Simulation summary

Task: estimate the r2SCAN result for rhombohedral Na<sub>4</sub>CaSc(PO<sub>4</sub>)<sub>3</sub> [R3c, no. 161].
Answer: total magnetic moment per atom 0.00 μB/atom

Q: What does r2SCAN give for CaScAl [I4/mmm] (remark: the magnetic order is undecided)?
A: The total magnetic moment per atom is 0.00 μB/atom.

Q: What does r2SCAN give for olivine-type NaLuSiO<sub>4</sub>?
A: The total magnetic moment per atom is 0.00 μB/atom.

Task: estimate the r2SCAN result for monoclinic NaYAgScO<sub>4</sub> [P2<sub>1</sub>/m, no. 11].
Answer: total magnetic moment per atom 0.00 μB/atom

Task: estimate the LAK result for Mg12Be12Al3Si22P47 [P1].
Answer: total magnetic moment per atom 0.00 μB/atom

Q: What does r2SCAN give for PbO [Pnma]?
A: The total magnetic moment per atom is 0.00 μB/atom.

Task: estimate the r2SCAN+U result for orthorhombic Sr<sub>2</sub>Mn<sub>2</sub>O<sub>5</sub> [Pbam, no. 55].
Answer: total magnetic moment per atom 0.00 μB/atom

Task: estimate the r2SCAN+rVV10 result for monoclinic NaGdGe<sub>30</sub>Te<sub>24</sub>Se<sub>8</sub> [Cm, no. 8] (remark: the magnetic order is undecided).
Answer: total magnetic moment per atom 0.11 μB/atom

Task: estimate the r2SCAN result for tetragonal Sr<sub>2</sub>GaTaO<sub>6</sub> [I4/m, no. 87].
Answer: total magnetic moment per atom 0.00 μB/atom

Task: estimate the B3LYP result for orthorhombic In<sub>2</sub>VO<sub>4</sub>(AsO<sub>4</sub>) [Amm2, no. 38].
Answer: total magnetic moment per atom 0.00 μB/atom

Task: estimate the r2SCAN result for orthorhombic HfTaN<sub>3</sub> [Pnma, no. 62].
Answer: total magnetic moment per atom 0.00 μB/atom

Q: What does r2SCAN give for rhombohedral Rh<sub>5</sub>Cu<sub>3</sub>Ga<sub>11</sub> [R3m, no. 160]?
A: The total magnetic moment per atom is 0.00 μB/atom.